When the CsCl-type HfRh(100) surface (top layer Hf, then Rh) is calculated with r2SCAN, the work function Φ is 4.3 eV.

When the (10-11) surface of Ti2AlN (P63/mmc) (ending in half a plane of N over Al) is calculated with r2SCAN, the work function Φ is 4.2 eV.

We ran r2SCAN on the Lu3Cu4Si4(001) surface (Immm, orthorhombic) (top layer Lu, then 2 Cu) and found that its work function Φ is 2.9 eV.

We ran r2SCAN on the BaSrAuO3(20-1) surface (C2/m, monoclinic) (top layer half a plane of Ba, then O) and found that its work function Φ is 2.9 eV.

When the Hf4FeCo(211) surface (I422, tetragonal) (top layer Co, then Hf) is calculated with r2SCAN, the work function Φ is 4.0 eV.

When the (103) surface of Sr3W2N6 (I4/mmm) (ending in Sr over 2 N) is calculated with r2SCAN, the work function Φ is 2.4 eV.

When a (111) slab of CuSbF6 (cuprous hexafluoroantimonate) (Fm-3m, cubic) (top layer half a plane of Cu, then 3 F) is calculated with r2SCAN, the work function Φ is 5.6 eV.

We ran r2SCAN on the Ti6PdSb(100) surface (Pm-3, cubic) (top layer Ti2Sb, then Ti) and found that its work function Φ is 3.8 eV.

We ran r2SCAN on the Co2Al2Si(10-10) surface (P-3m1, trigonal) (top layer Si, then CoAl) and found that its work function Φ is 4.5 eV.

When the TmPdAl(100) surface (Pnma, orthorhombic) (top layer Tm, then Al) is calculated with r2SCAN, the work function Φ is 3.0 eV.

We ran r2SCAN on the Ca3Al2Si2(001) surface (Immm, orthorhombic) (top layer Ca, then Si) and found that its work function Φ is 2.1 eV.

We ran r2SCAN on the (10-10) surface of D024 ZrPt3 (P63/mmc) (ending in 2 Pt over Zr2Pt2) and found that its work function Φ is 5.1 eV.